Calculated properties

According to r2SCAN+rVV10, perovskite SrTiO₃ with 1 Sr replaced by La and 1 Ti by Al in a supercell of 4 formula units (lowest arrangement found, (001) film at 0% biaxial strain, space group P1) (remark: not checked against measurements; for one orientation of the dopants) has an average bond length at the Al sites of 1.921 Å, a length of the shortest bond to any aluminum atom of 1.914 Å, an effective CN of Al atoms of 6, a max. Al displacement from ideal site of 0.00 Å and a max. O displacement from ideal site of 0.31 Å.

At the r2SCAN meta-GGA level, an O atom (bonded to 2 Ga and 1 Zn; 2.86 Å from the defect) at an O vacancy (charge 0; the missing O was bonded to 2 Ga and 1 Zn; nearest metals Zn at 1.3 Å, Ga at 1.6 Å, Ga at 1.7 Å, Ga at 3.5 Å and In at 3.8 Å) in low-density amorphous InGaZnO₄ (4.75 g/cm³) (remark: such values missed their lab check; a learned potential made the glass) shows a ¹⁷O C_Q of 5.44 MHz and an EFG asymmetry parameter η of 0.27.

According to GGA-PBEsol, randomly placed C atoms on Si sites in CoSi2 (Fm-3m) (5.8 per 100 lattice sites, or 9% of the Si sites) (remark: many defects may have changed form on relaxing; not fully relaxed) has a g(E_F), electronic density of states per atom at the Fermi level of 0.29 states/(eV atom).

At the rev-vdW-DF2 level, SiH2Cl2 adsorbed on Si-terminated ZrSi2(021) (axes c < a < b) shows a vibrational zero-point energy change accompanying adsorption of 0.01 eV, a net atoms-in-molecules (AIM) charge of the adsorbate of -0.13 e, an adsorbate-induced work function change, one adsorbate per 0.92 nm² of 0.13 eV and a highest adsorbate normal-mode frequency (harmonic approximation) of 2207 1/cm.

At the PBEsol + Landauer transport level, the bcc Mo(110) / Al-terminated θ-CuAl2(110) junction (listed from the bottom up, matched at 15:5 surface cells, strained by up to 2.8%, each crystal's close-packed rows turned from the last one's by 2°) (remark: the same calculation in r2SCAN missed its lab check on sharp joins of pure metals; an idealized interface) shows a resistance-area product of 1.18 fΩ m², an electron reflection coefficient R (mean), bottom Mo side incidence of 61.5 %, a R̄ for electrons incident from the upper CuAl₂ of 48.4 % and an area-normalized Landauer conductance of 0.4660 ×10¹⁵ S/m².

At the HSE06 hybrid DFT level, the Σ29 (520)[001] symmetric tilt grain boundary in diamond-cubic Si (remark: not checked against measurements) shows an interfacial energy of the grain boundary of 0.529 J/m^2.

At the r2SCAN meta-GGA level, a complex of one oxygen vacancy and one added hydrogen atom near the boundary between an amorphous Al₂O₃ film and bixbyite-phase In₂O₃(001) (4.7 Å into the bixbyite In2O3 from interface 1) (remark: one site in one model; one charge is only metastable; the passivant doesn't stay bonded at the defect; its depth differs with its charge; the same calculation in HSE06 missed its lab check) shows an E_V-referenced ε(+3/+2) of bixbyite In₂O₃ of 1.98 eV.

At the r2SCAN with HSE06 band edges level, interstitial Mo in ferroelectric LiTaO3 (R3c) (remark: a lower state may be missing; less sure for a partly filled d or f shell; an unsure finite-size correction; the host's gap is unsure; the guest may have taken a host atom's site) shows a (6+/5+) CTL above the VBM of 2.40 eV, a (6+/5+) CTL below the CBM of 3.04 eV, a (5+/4+) CTL above the VBM of 2.73 eV, a (5+/4+) CTL below the CBM of 2.70 eV, a (4+/3+) CTL above the VBM of 3.10 eV and a (4+/3+) CTL below the CBM of 2.34 eV.

At the r2SCAN+rVV10 level, the reaction Hf(NMe2)4 → C8H23HfN4* + H* (by C-H scission; Hf(NMe2)4 = tetrakis(dimethylamido)hafnium) at a full inhibitor layer of isopropanol (bound by iPrOH → C3H7O* + ½ H2; 4.0 per nm²), less one molecule per cell, on bare tungsten(110) (1.48 nm² cell) (remark: not checked against measurements) shows an energy change of reaction from isolated reactants to adsorbed products of -0.88 eV.

At the r2SCAN ΔSCF level, the silicon-vacancy pair (Si_B–V_N) in zinc-blende boron nitride (charge +2, atom: B with 3 N at 1.49 to 1.50 Å, 1.8 Å from the defect) (remark: such values missed their lab check, which had only other elements) shows a ΔE_B(B 1s) relative to the perfect crystal of 1.38 eV, an initial-state component of the boron 1s XPS chemical shift, referenced to the defect-free host of 1.95 eV and a ΔE_B(B 1s) due to final-state effects (vs. the pristine host) of -0.57 eV.

According to r2SCAN with semicore states, an O atom (bonded to 3 In at 2.02 to 2.19 Å) in amorphous In2O3 (defect-free, quenched sample 3) (remark: such values missed their lab check; a learned potential made the glass) has a ¹⁷O C_Q of 5.10 MHz.

At the ωB97M-V/SMD//B3LYP-D4 with 12 explicit outer waters level, the monoanion [MnCl₂(OH)(H₂O)₂]⁻ in water solution (trigonal bipyramidal, sextet) shows a net IAO charge on the outer-sphere waters of -0.29 e.

At the PBEsol ΔSCF on r2SCAN+rVV10 geometries level, a C atom (in C3H5O2; bonded to 2 H and 2 C) of reacted EtCOOH (split into C3H5O2 (on Al) and H (on O)) on bare α-Al2O3(0001) (coverage 0.73 per nm²) (remark: not checked against measurements; other products may be lower) shows a core-level C 1s binding-energy shift (relative to C bonded to 2 H and 2 C in gaseous EtCOOH) of -0.86 eV.

At the one-shot HSE06 on r2SCAN+rVV10 orbitals and geometries level, a free-standing (110) film of 6 cation layers cut from tetragonal (P42/nmc) HfO2 (indexed on a 3.6 × 3.6 × 5.2 Å cell, with 1 × (3 O replaced by 2 N) on each face per 26 Å² cell) (remark: not checked against measurements; it may have no barrier to the lower form; only metastable; the k-mesh can miss a band edge) shows an E_vac − E_VBM averaged over both surfaces of 7.55 eV, an electron affinity averaged over both surfaces of 3.27 eV and a calculated energy band gap (counting any surface states) of 4.28 eV.

At the harmonic transition-state theory on rev-vdW-DF2 level, MoCl₄* → MoCl₃* + Cl* on Mo(110) already carrying 10.7 × 10¹⁴ O adatoms/cm² (1.12 nm² cell) (remark: this method missed its lab check on clean surfaces' barriers; the layer has a lower arrangement that the search missed; may be too fast, as any rise to the separated fragments isn't counted) shows a log10(reaction probability per collision from the gas) at 300 °C, site blocking by the layer ignored of 0.0.

According to PBEsol ΔSCF on r2SCAN+rVV10 geometries, an O atom (in CH3O; bonded to C, and to Si of the surface) of reacted MeOH (split into CH3O (on Si) and H (on N)) on bare β-Si₃N₄ (0001) surface (coverage 0.67 per nm²) (remark: not checked against measurements; the surface is metastable, as it has a lower form; other products may be lower) has an O 1s XPS chemical shift referenced to gaseous methanol (O bonded to H and C) of -1.74 eV.

According to rev-vdW-DF2, Ir(cod)Cp adsorbed on Ir(111) (cod: 1,5-cyclooctadiene) (remark: this method missed its lab check) has a formation energy (against Ir(cod)Cp(g)) of -1.22 eV and a reaction energy of formation from solid iridium, gaseous CH₄ and gaseous H₂ of 13.12 eV.

According to PBEsol on r2SCAN+rVV10 geometries, a free-standing (100) slab of polar orthorhombic (Pca21) ZrO₂ with 2 cation layers (polar axis c, with 2 × (O replaced by 2 F) on each face per 26 Å² cell) (remark: not checked against measurements; rough, as the bare film leaves this phase) has a ΔE per O → 2 F exchange vs. the bare slab (HF in, H₂O out, negative if favorable) of -1.859 eV.

At the r2SCAN on r2SCAN+rVV10 geometries level, one H2 molecule in Si₄O₅N₂ glass (remark: not checked against measurements; a learned potential made the glass) shows a solution energy E_sol at the lowest-energy site (gas-phase reference, negative = bound, median over 5 simulation cells) of -0.03 eV.

According to scalar-relativistic LDA, an isolated system of one neutral cesium atom and one neutral lanthanum atom (lowest electronic state found, spin-unrestricted) (remark: unlike r2SCAN's) has an excess of α over β electrons at an interatomic distance of 1.5 Å of 2, an excess of α over β electrons at an interatomic distance of 1.6 Å of 2, an excess of α over β electrons at an interatomic distance of 1.8 Å of 2, an excess of α over β electrons at an interatomic distance of 2.8 Å of 2 and an excess of α over β electrons at an interatomic distance of 3 Å of 2.

According to r2SCAN+rVV10, the reaction Ru(EtCp)(NC4H4) → C11H12NRu* + H* (by C-H scission; Ru(EtCp)(NC4H4) = (ethylcyclopentadienyl)(pyrrolyl)ruthenium) on amorphous MoO₃ with 4.1 OH/nm² (model of the native oxide on Mo) (1.46 nm² cell) (remark: this method missed its lab check on barriers; from a constrained structure, not a true saddle; its electronic state is in doubt; one patch of a glass that a learned potential made) has an E_a from the adsorbed state of 2.82 eV and a ΔE_TS (vs. separated reactants) of 1.39 eV.

At the rev-vdW-DF2 with HSE06 band edges level, aluminum substituting for cerium (Al_Ce) in cubic ceria (with the pure elements as reservoirs) (remark: not checked against measurements) shows a defect formation enthalpy with the Fermi energy at midgap of 5.35 eV and a thermodynamically stable charge state at E_F = E_VBM + E_g/2 of -1 e.

According to r2SCAN meta-GGA, O at the Cu(111)/α-Al₂O₃(0001) coincidence interface with Al-terminated α-Al₂O₃ (most stable site, one solute atom per 0.72 nm², matched at 13:4 surface cells, rotated by 13.9°, Al2O3 strained by -4.2% and -4.2%) (remark: an idealized interface, with no sites tried inside the Al2O3) has a solute-to-nearest-Al distance for the O solute of 1.74 Å, a solute-to-nearest-Cu distance for the O solute of 1.94 Å, a Q_Bader(O solute) of -1.37 e and a V_Voronoi of the O solute of 10.1 Å^3.

According to TASK, O vacancy near the amorphous SiO₂/amorphous InGaZnO₄ interface (5.6 Å into the amorphous SiO2 from interface 1, at a site bonded to 2 Si) (remark: one site in one model; one charge is only metastable; not converged with the cell's size; the same calculation in HSE06 missed its lab check) has a (+1/0) charge transition level above the VBM of amorphous InGaZnO₄ of 2.52 eV.